{"formula": "Ag₂SnSbTe₄", "sg": "P2/m, No. 10", "case": "neutral silver-on-antimony antisite defect, supercell size: 32 atoms, reference: pure elements", "xc": "HSE06", "remark": "doubtful: it includes the strain energy of another functional's geometry", "E_f [eV]": 0.40}
{"formula": "(100) YFe₄Si₂ surface", "sg": "P4₂/mnm, No. 136", "case": "film thickness 10.5 Å", "xc": "HSE06", "N(E) within ~0.2 eV of E_F [states/eV per atom]": 0.425, "spin polarization near E_F [%]": -13.51, "max. atomic spin moment m_s [Bohr magnetons]": 3.030}
{"formula": "InAl8", "sg": "I4/mmm", "xc": "GGA-PBEsol", "elastic stiffness constant C33 [GPa]": 113.9, "elastic stiffness constant C44 [GPa]": 22.83, "Poisson's ratio from the Hill-averaged bulk and shear moduli": 0.368, "isotropic aggregate V_P [km/s]": 5.385, "polycrystalline shear wave velocity [km/s]": 2.461, "elastic Debye temperature θ_D [K]": 319.6}
{"formula": "ZrSn₂Se₆", "case": "neutral zirconium-on-tin antisite defect in a sheet, 36-atom simulation cell", "xc": "TM", "calculated maximum gap around the Fermi energy [eV]": 0.420, "calculated highest occupied to lowest unoccupied eigenvalue gap [eV]": 0.420}
{"formula": "(110) La₂CrGa₆ surface", "sg": "Fm3̄m, No. 225", "case": "film thickness 9.4 Å", "xc": "r²SCAN", "remark": "not the ground state", "N(E) within ~0.2 eV of E_F [states/eV per atom]": 0.450, "spin polarization near E_F [%]": 2.29, "max. atomic spin moment m_s [Bohr magnetons]": 3.755}
{"formula": "BaMnP2S8", "sg": "P-3", "case": "(11-20) surface, 8.7 Å film", "xc": "LDA", "remark": "doubtful", "magnetic moment [μ_B/atom]": 0.28}
{"formula": "(001) Zr₂ZnN surface", "sg": "Cmcm, No. 63", "case": "film thickness 8.8 Å", "xc": "r2SCAN+SOC", "remark": "doubtful: it includes the strain energy of another functional's geometry", "surface energy [J/m^2]": 1.71}
{"formula": "Pt4Au", "sg": "I4/m", "xc": "GGA-PBEsol", "N(E) within ~0.2 eV of E_F [states/eV per atom]": 1.452}
{"formula": "(100) Mg₂Ru₂P surface", "sg": "P4/mbm, No. 127", "case": "film thickness 9.0 Å", "xc": "r²SCAN", "surface energy [J/m^2]": 1.94}
{"formula": "Rb2NiSb2", "case": "(100) film, about 7 Å thick (on the ordered crystal's own axes), with As for the outermost Sb", "xc": "GGA-PBEsol", "avg. NN distance r_NN [Å]": 2.766, "vertical distance between the top and bottom atoms [Å]": 5.596, "substituent–host NN distance in the slab [Å]": 2.285}
{"formula": "MgZnGa", "sg": "P6̄m2, No. 187", "case": "lithium replacing zinc, 1/12 substitution", "xc": "r²SCAN", "remark": "doubtful: the cell's symmetry or starting geometry may have kept it from a lower structure", "energy of substitution [eV]": -0.36}
{"formula": "YSc5Rh3Pd3", "sg": "Imm2", "xc": "r2SCAN+D3(BJ)", "remark": "doubtful: it includes the strain energy of another functional's geometry", "formation enthalpy [eV/atom]": -0.97}
{"formula": "ZrTiCoPd", "sg": "P4mm", "xc": "EAM (force field)", "remark": "doubtful: it relaxed to a cell whose proportions differ from the given one's by over 8%", "mean atomic volume [Å³/atom]": 16.7}
{"formula": "(001) Cr₂As surface", "sg": "P4/nmm, No. 129", "case": "film thickness 6.2 Å", "xc": "r²SCAN", "N(E) within ~0.2 eV of E_F [states/eV per atom]": 0.774, "spin polarization near E_F [%]": 63.77, "max. atomic spin moment m_s [Bohr magnetons]": 3.833}
{"formula": "Sr₆TiMnSn₂O₁₄", "sg": "Amm2, No. 38", "xc": "PET-OMat-S (machine-learned potential)", "remark": "doubtful: the cell and its end members may not have kept one structure", "excess enthalpy over a mechanical mixture of I4mm Sr₃MnSnO₇ and I4mm Sr₃TiSnO₇ [meV per atom]": -3.555}
{"formula": "ordered AgCl₀.₇₅Br₀.₂₅", "sg": "I4̄2m, No. 121", "case": "tellurium replacing chlorine (site 2 of 2), 1/12 substitution", "xc": "MS-B86bl", "remark": "doubtful: it includes the strain energy of another functional's geometry", "energy of substitution [eV]": 1.17}
{"formula": "(110) ordered Sr₀.₈Ca₀.₂Te surface", "sg": "I4/mmm, No. 139", "case": "film thickness 13.1 Å", "xc": "HSE06", "IP [eV]": 5.01}
{"formula": "CaPdO3", "sg": "P6322", "xc": "LAK", "formation enthalpy [eV/atom]": -1.73}
{"formula": "LiNi₂Si", "sg": "Fm3̄m, No. 225", "xc": "r²SCAN", "calculated bandgap [eV]": 0.00}
{"formula": "La₈Bi₂AsP₃Te₂", "sg": "C2/m, No. 12", "xc": "HSE06", "polycrystalline shear wave velocity [km/s]": 2.443, "elastic Debye temperature θ_D [K]": 256.3}
{"formula": "RhCo", "sg": "I4₁/amd, No. 141", "xc": "GGA-PBEsol", "mean atomic volume [Å³/atom]": 12.0}
{"formula": "germanium diarsenide (GeAs₂)", "sg": "Pbam, No. 55", "case": "two-dimensional (2D) nanosheet, 1 ML", "xc": "rVV10", "calculated lowest direct band-gap energy E_dir [eV]": 1.108, "experiment": "bulk GeAs2 (orthorhombic GeAs2 type, Pbam): band gap = 1.06 eV"}
{"formula": "Ti₃Te₅", "sg": "P1̄, No. 2", "xc": "r²SCAN", "N(E) within ~0.4 eV of E_F [states/eV per atom]": 0.677}
{"formula": "ordered W₀.₅Mo₀.₅STe", "case": "two-dimensional (2D) nanosheet", "xc": "MS-B86bl", "remark": "doubtful", "electron affinity χ [eV]": 3.22}